Hf3RhAu2Al3 (space group P-62m) / r2SCAN / reflectivity for light of wavelength 450 nm 46 % / reflectivity for light of wavelength 550 nm 46 % / reflectivity for light of wavelength 633 nm 51 % / reflectivity for light of wavelength 650 nm 52 %
Rb3PrTb2Te6 (space group C2/m) / r2SCAN+rVV10 / Tb–Te nearest-neighbor distance 3.11 Å / Pr–Te nearest-neighbor distance 3.19 Å / Rb–Te nearest-neighbor distance 3.58 Å
CsRbSnCl6 (space group P312) / r2SCAN+rVV10 / effective mass of electrons 1.30 m0
CaIrIn (space group Pnma) / r2SCAN / magnitude of C_Q(In) 122 MHz / max. NQR freq. (In) 19.9 MHz
Ta2MoB2 (space group P4/mbm) / r2SCAN / lightness in the CIE L*a*b* color space 77 / CIELAB red-green coordinate a* 4 / CIELAB b* 0.00 / C* value in CIELAB color space 4
Cr2MnSi6 (space group C222) / r2SCAN / d ln M/d ln V 4.47 / bulk modulus −V(∂P/∂V) 198 GPa
MgIn2Sn (space group P4/mmm) / r2SCAN / worst-axis resistivity scaling figure of merit ρ_0 × λ 8.88 ×10⁻¹⁶ Ω m²
Ca2Pd4ZnSn3 (space group P-4m2) / r2SCAN / magnitude of C_Q(Zn) 7.46 MHz / max. NQR freq. (Zn) 2.24 MHz
MnFe3 (space group P-6m2) / r2SCAN / N_3d(E_F) of Mn in states/(eV·Mn atom) 0.39 / N_3d(E_F) of Fe in states/(eV·Fe atom) 0.74
La3Ni2Ru (space group P4/mmm) / r2SCAN / real part of the dielectric function at 633 nm -1.5 / imaginary relative permittivity (2nk) at 633 nm 21
Pd5Au6Zn (space group Cmmm) / r2SCAN / imaginary part of the interband dielectric function at 0.5 eV 63 / imaginary part of the interband dielectric function at 0.75 eV 23 / imaginary part of the interband dielectric function at 1 eV 23 / imaginary part of the interband dielectric function at 1.25 eV 22 / imaginary part of the interband dielectric function at 1.5 eV 20 / imaginary part of the interband dielectric function at 2 eV 14
CoSc7Br12 (space group R-3) / r2SCAN+rVV10 / ab-plane hole mass 4.5 m0 / effective mass of holes in the c direction 3.9 m0
SrAlPuO6 (space group P-31c) / r2SCAN shifted to the HSE06 gap / threshold energy for direct absorption of 1 per micrometer 3.18 eV / theoretical optical absorption onset relative to E_g 0.27 eV / threshold energy for direct absorption of 10 per micrometer 3.36 eV / direct-transition absorption coefficient α(589 nm) 0.00 per μm / η_max of an ideal 0.5 μm thick solar cell (direct transitions only) 3.6 %
Sc2SiS (space group Cmcm) / r2SCAN / imaginary part of the interband dielectric function at 0.5 eV 54 / imaginary part of the interband dielectric function at 0.75 eV 29 / imaginary part of the interband dielectric function at 1 eV 19 / imaginary part of the interband dielectric function at 1.25 eV 14 / imaginary part of the interband dielectric function at 1.5 eV 11 / imaginary part of the interband dielectric function at 2 eV 12
C12H14N2O5 (space group P-1) / r2SCAN+rVV10 / effective mass of electrons 11.00 m0
Sc2MnInC (space group P4/mmm) / r2SCAN / Drude plasma energy ħΩ_p 3.27 eV / RMS Fermi velocity 4.57 ×10⁵ m/s / ρ_0 × λ 23.5 ×10⁻¹⁶ Ω m² / ω_p,min 2.89 eV / highest plasma frequency ω_p in any direction 3.45 eV / resistivity × MFP along the best axis 21.6 ×10⁻¹⁶ Ω m²